Compound	Case	Theory	Remark	Thermochemical threshold energy at 0 K [eV]
gas-phase ion-pair formation e⁻ + MoCp2Cl → MoCpCl⁺ + Cp⁻ + e⁻	-	r2SCAN-D4//ωB97X-D3(BJ)	not checked against measurements	8.21
gas-phase F⁺ formation via e⁻ + CF3CF=CH2 → F⁺ + CF3CCH2 + 2e⁻	parent molecule: 2,3,3,3-tetrafluoropropene	r2SCAN-D4//ωB97X-D3(BJ)	-	22.66
dissociative electron attachment to gas-phase SiFClI yielding SiClI⁻ + F	-	ωB97M-V//ωB97X-D3(BJ)	not checked against measurements	3.12
gas-phase dissociative electron attachment e⁻ + Si(OMe)(OEt) → Si(OMe)⁻ + OEt	-	PBE0-D3(BJ)//ωB97X-D3(BJ)	not checked against measurements; a structure keeps a stray imaginary mode	3.93